DFT results

formula, space group, observed, functional, remark, bulk modulus [GPa]
GaAlS₃, "R3c, no. 161", -, DFT-r2SCAN, -, 103
Ni₆SiAs, "P4/mmm, no. 123", -, DFT-PBEsol, -, 225
Na2Li2CaP2, R-3m, -, DFT-HSE06, -, 39
Ag₂TlBiI₄Br₂, "P1, no. 1", -, DFT-PBEsol, -, 15
PbCd₂SSe₂, "P3m1, no. 156", -, MACE-MPA-0 (machine-learned potential), -, 53
HfAgGa, "Amm2, no. 38", -, PET-OMat-S (machine-learned potential), -, 116
Sn₃Pb₃Si₂, "P3m1, no. 156", -, DFT-PBEsol, -, 42
Gd₂YAg₂Al, "I4mm, no. 107", -, DFT-PBEsol, -, 68
ZrTa₂Nb₂, "C2/m, no. 12", -, PET-OMAD-S (machine-learned potential), -, 139
La₂Ir₂Ni, "Immm, no. 71", -, DFT-PBEsol, -, 125
KHg₂BSe₂S₂, "Pmn2₁, no. 31", -, DFT-PBEsol, -, 40
CsCuAlF₆, "C2, no. 5", -, DFT-PBEsol, -, 37
H5NI2, Imm2, -, rVV10, -, 13
CaLa2Te3, P-3m1, -, DFT-PBEsol, -, 52
Hg2Zn3SSe4, R3m, -, DFT-PBEsol, -, 60
HfRhPtPd, "Pmmm, no. 47", -, DFT-PBEsol, -, 237
Ru2NiPtO8, Immm, -, DFT-PBEsol, -, 235
alpha-cristobalite silica, -, "bulk modulus = 16.4 GPa (α-cristobalite, 298 K, adiabatic, Voigt-Reuss-Hill average)", PET-OMAD-S (machine-learned potential), -, 12
MgHgZnTe₃, "Pmm2, no. 25", -, PET-OMat-S (machine-learned potential), -, 36
LaYAuGe, "Amm2, no. 38", -, DFT-HSE06, -, 73
ordered Ta₀.₅Nb₀.₅Ir₂Al₃, "I4/mmm, no. 139", -, PET-OMat-S (machine-learned potential), -, 191
Mg₂ScAl₃O₈, "Cm, no. 8", -, DFT-PBEsol, -, 191
TiW₃B₄, "Pmm2, no. 25", -, PET-OMAD-S (machine-learned potential), -, 287
Zn₂HgSe₂Te, "Cm, no. 8", -, DFT-PBEsol, doubtful: it relaxed to a cell whose proportions differ from the given one's by over 8%, 53